Calculated properties

When ZrCo7 [P-6m2] is calculated with PBEsol+SOC, the DOS near E_F (about ±0.2 eV) is 1.135 states/eV per atom, the largest local spin magnetic moment μ_spin is 1.511 μB and the largest absolute orbital contribution to an atom's magnetic moment is 0.075 μB.